Simulation summary

SrLaCu2As2 (P-3m1, no. 164), substitutional barium impurity at the strontium site, 1/4 substitution by SG4 (remark: doubtful: it includes the strain energy of another functional's geometry) => substitution energy 0.2 eV
MoRh4 (C2/m, no. 12), substitutional manganese impurity at the molybdenum site, 1/6 substitution by PET-OMat-S (machine-learned potential) => substitution energy 0.4 eV
LiNbO3-type zinc metatitanate (R3c, no. 161), substitutional cadmium impurity at the zinc site, 1/8 substitution by r²SCAN => substitution energy 0.9 eV
ordered CuIn0.5Ga0.5Te2 (I-42m, no. 121), substitutional aluminum impurity at the indium site, 1/4 substitution by SOGGA11 => substitution energy -0.6 eV
LuCuIn (P31m), Zr substituting for Lu, 1 in 9 by LDA (remark: doubtful: it includes the strain energy of another functional's geometry) => substitution energy 0.4 eV
diarsenic triselenide (C2/m, no. 12), substitutional niobium impurity at the arsenic site (3-fold site), 1/12 substitution by r²SCAN (remark: doubtful: it includes the strain energy of another functional's geometry) => substitution energy -0.9 eV
Ag2GeSSe2 (Cmc21, no. 36), substitutional indium impurity at the germanium site, 1/6 substitution by PBEsol => substitution energy -0.3 eV
Ga7P2As5 (I-4m2, no. 119), substitutional antimony impurity at the arsenic site (site 3 of 3), 1/10 substitution by PET-MAD-S 1.6 (machine-learned potential) => substitution energy 0.6 eV
Sr2Bi2O5 (Pnma, no. 62), substitutional cadmium impurity at the bismuth site (site 2 of 2), 1/8 substitution by SevenNet-l3i5 (machine-learned potential) => substitution energy 2.1 eV
La3Pd4Zn4 (C2/m, no. 12), substitutional lithium impurity at the palladium site (next to 3 La and 6 Zn), 1/12 substitution by r²SCAN => substitution energy 1.5 eV
rock-salt PbSe (Fm-3m), V substituting for Pb, 1 in 16 by PBEsol => substitution energy 1.1 eV
Zr6B2CS3 (P-1, no. 2), substitutional selenium impurity at the sulfur site (site 1 of 2), 1/9 substitution by r²SCAN => substitution energy 0.8 eV
La2CrO6 (C2/c, no. 15), substitutional chlorine impurity at the oxygen site (site 3 of 3), 1/24 substitution by r2SCAN+rVV10 => substitution energy 1.7 eV
Cs2WSBr5 (I4mm, no. 107), substitutional nitrogen impurity at the sulfur site, 1/4 substitution by PBEsol => substitution energy 0.4 eV
MgZnSn2As4 (I-4), Ga substituting for Sn (site 1 of 2), 1 in 10 by HSE06 => substitution energy 0.3 eV
Zr5AlC2 (P-6m2, no. 187), substitutional tin impurity at the aluminum site, 1/4 substitution by r²SCAN => substitution energy -0.8 eV